First-principles data

DFT-PBEsol run on Sc2TaNbO8 (C222) finished: energy of mixing from ScTaO4 and ScNbO4 in the I-4m2 structure = 0.312 meV/atom